Computed values

We ran r2SCAN shifted to the HSE06 gap on the lanthanum tin oxide La2SnO5 (space group Pnma) and found that its direct absorption edge (α = 1 μm⁻¹) is 4.89 eV, its calculated absorption onset relative to the band gap is 0.45 eV, its direct absorption edge (α = 10 μm⁻¹) is 5.35 eV, its absorption coefficient at 589 nm from direct transitions is 0.00 per μm and its limiting efficiency of a 0.5-micrometre-thick solar cell based on the direct absorption spectrum is 0.0 %.

We ran r2SCAN+U shifted to the HSE06 gap on PbNiSi2O6 (space group C2/c) and found that its direct absorption edge (α = 1 μm⁻¹) is 4.97 eV, its calculated absorption onset relative to the band gap is 0.09 eV, its direct absorption edge (α = 10 μm⁻¹) is 5.84 eV, its absorption coefficient at 589 nm from direct transitions is 0.00 per μm and its limiting efficiency of a 0.5-micrometre-thick solar cell based on the direct absorption spectrum is 0.0 %.

We ran r2SCAN shifted to the HSE06 gap on Na2ZnAlF7 weberite and found that its direct absorption edge (α = 1 μm⁻¹) is 8.68 eV, its calculated absorption onset relative to the band gap is 1.31 eV, its direct absorption edge (α = 10 μm⁻¹) is 9.47 eV, its absorption coefficient at 589 nm from direct transitions is 0.00 per μm and its limiting efficiency of a 0.5-micrometre-thick solar cell based on the direct absorption spectrum is 0.0 %.

When CrVO4-type TiPO4 (space group Cmcm) is calculated with r2SCAN+U shifted to the HSE06 gap, the direct absorption edge (α = 1 μm⁻¹) is 3.52 eV, the calculated absorption onset relative to the band gap is 0.34 eV, the direct absorption edge (α = 10 μm⁻¹) is 5.15 eV, the absorption coefficient at 589 nm from direct transitions is 0.00 per μm and the limiting efficiency of a 0.5-micrometre-thick solar cell based on the direct absorption spectrum is 0.8 %.

When Rb2TeF8 (space group Imm2) is calculated with r2SCAN shifted to the HSE06 gap, the direct absorption edge (α = 1 μm⁻¹) is 5.92 eV, the calculated absorption onset relative to the band gap is 0.73 eV, the direct absorption edge (α = 10 μm⁻¹) is 6.23 eV, the absorption coefficient at 589 nm from direct transitions is 0.00 per μm and the limiting efficiency of a 0.5-micrometre-thick solar cell based on the direct absorption spectrum is 0.0 %.

We ran r2SCAN+rVV10 shifted to the HSE06 gap on SbCl2F5 (space group P-1) and found that its direct absorption edge (α = 1 μm⁻¹) is 4.32 eV, its calculated absorption onset relative to the band gap is 1.36 eV, its direct absorption edge (α = 10 μm⁻¹) is 6.99 eV, its absorption coefficient at 589 nm from direct transitions is 0.00 per μm and its limiting efficiency of a 0.5-micrometre-thick solar cell based on the direct absorption spectrum is 1.9 %.

We ran r2SCAN shifted to the HSE06 gap on Bi3NF6 (space group Pbcm) and found that its direct absorption edge (α = 1 μm⁻¹) is 4.39 eV, its calculated absorption onset relative to the band gap is 0.42 eV, its direct absorption edge (α = 10 μm⁻¹) is 5.29 eV, its absorption coefficient at 589 nm from direct transitions is 0.00 per μm and its limiting efficiency of a 0.5-micrometre-thick solar cell based on the direct absorption spectrum is 0.0 %.

We ran r2SCAN+rVV10 shifted to the HSE06 gap on C3H5N7O7 (space group Pc) and found that its direct absorption edge (α = 1 μm⁻¹) is 3.64 eV, its calculated absorption onset relative to the band gap is 0.01 eV, its direct absorption edge (α = 10 μm⁻¹) is 3.69 eV, its absorption coefficient at 589 nm from direct transitions is 0.00 per μm and its limiting efficiency of a 0.5-micrometre-thick solar cell based on the direct absorption spectrum is 0.8 %.

When SrCd2UO6 (space group R3) is calculated with r2SCAN shifted to the HSE06 gap, the direct absorption edge (α = 1 μm⁻¹) is 3.90 eV, the calculated absorption onset relative to the band gap is 0.08 eV, the direct absorption edge (α = 10 μm⁻¹) is 4.61 eV, the absorption coefficient at 589 nm from direct transitions is 0.00 per μm and the limiting efficiency of a 0.5-micrometre-thick solar cell based on the direct absorption spectrum is 0.1 %.

When ZrO(SeO4) (space group C2/c) is calculated with r2SCAN shifted to the HSE06 gap, the direct absorption edge (α = 1 μm⁻¹) is 5.12 eV, the calculated absorption onset relative to the band gap is 0.62 eV, the direct absorption edge (α = 10 μm⁻¹) is 5.79 eV, the absorption coefficient at 589 nm from direct transitions is 0.00 per μm and the limiting efficiency of a 0.5-micrometre-thick solar cell based on the direct absorption spectrum is 0.0 %.

When CsAs2S4 (space group P-1) is calculated with r2SCAN+rVV10 shifted to the HSE06 gap, the direct absorption edge (α = 1 μm⁻¹) is 2.81 eV, the calculated absorption onset relative to the band gap is 0.24 eV, the direct absorption edge (α = 10 μm⁻¹) is 2.88 eV, the absorption coefficient at 589 nm from direct transitions is 0.00 per μm and the limiting efficiency of a 0.5-micrometre-thick solar cell based on the direct absorption spectrum is 6.4 %.

When the potassium bismuth molybdenum oxide KBiMo2O8 (space group P-3m1) is calculated with r2SCAN shifted to the HSE06 gap, the direct absorption edge (α = 1 μm⁻¹) is 4.64 eV, the calculated absorption onset relative to the band gap is 0.07 eV, the direct absorption edge (α = 10 μm⁻¹) is 4.67 eV, the absorption coefficient at 589 nm from direct transitions is 0.00 per μm and the limiting efficiency of a 0.5-micrometre-thick solar cell based on the direct absorption spectrum is 0.0 %.